[r2SCAN] Au5InGa (P4/mmm): enthalpy of formation = -0.10 eV per atom
[r2SCAN] ScPdPtCu (F-43m): avg. Bader vol. (Sc) = 9.5 Å³, avg. Bader vol. (Pd) = 18.0 Å³, avg. Bader vol. (Pt) = 21.6 Å³, avg. Bader vol. (Cu) = 12.2 Å³
[r2SCAN] Ca6Au5P (Immm): width of the hyperbolic region = 0.00 eV, average imaginary part of the interband relative permittivity (800–2500 nm) = 26
[r2SCAN] Ni8Ga2Si (C2/m): density of states at the Fermi level = 0.80 per eV per atom
[r2SCAN] Sr2Ga3Si (P-6m2): worst-axis ρ0λ = 92.5 ×10⁻¹⁶ Ω m²
[r2SCAN+rVV10] Ba3Al2Sb4 (C2/m): Fermi-level DOS projected onto Ba 5d orbitals (per eV per Ba atom) = 0.022, Fermi-level DOS projected onto Al 3p orbitals (per eV per Al atom) = 0.021, Fermi-level DOS projected onto Sb 5s orbitals (per eV per Sb atom) = 0.003, Fermi-level DOS projected onto Sb 5p orbitals (per eV per Sb atom) = 0.047
[r2SCAN] MgAu8Al2 (C2/m): B0 = 128 GPa
[r2SCAN] Ta3V8Au (P3m1): density of states at the Fermi level = 0.90 per eV per atom
[r2SCAN] Fr4CaMg3F12 (R-3m): energy spacing of the two uppermost valence bands = 0.00 eV
[r2SCAN] AgAlSeS (I2_12_12_1): average electron effective mass = 0.22 m0
[r2SCAN+U] LaMn3Sc4O12 (Im-3): enthalpy of formation = -3.19 eV per atom
[r2SCAN] K10Be4O9 (P-1): energy above the hull (EAH) = 6 meV per atom, cohesive energy per atom = 4.04 eV per atom, mass per unit volume = 2.55 g/cc
[r2SCAN] La2Zn6Ga3 (P-62m): Fermi-level DOS projected onto La 5d orbitals (per eV per La atom) = 0.91, Fermi-level DOS projected onto La 4f orbitals (per eV per La atom) = 0.12, Fermi-level DOS projected onto Zn 3d orbitals (per eV per Zn atom) = 0.016, Fermi-level DOS projected onto Ga 4s orbitals (per eV per Ga atom) = 0.019, Fermi-level DOS projected onto Ga 4p orbitals (per eV per Ga atom) = 0.64
[r2SCAN] VGeSi (P3_212): calculated bandgap energy = 0.00 eV
[r2SCAN+rVV10] CaCeBr6 (C2/m): effective density of states at the valence band edge at 300 K = 2.3e+20 cm⁻³, energy spacing of the two uppermost valence bands = 0.06 eV
[r2SCAN] CaCoPdGe2 (I-4m2): enthalpy of formation = -0.55 eV per atom